Computed values

| Crystal | Symmetry | Theory | Cell volume per atom [Å^3/atom] |
|---|---|---|---|
| intermetallic ScRu2Be2 | P4/mbm | r2SCAN | 12.3 |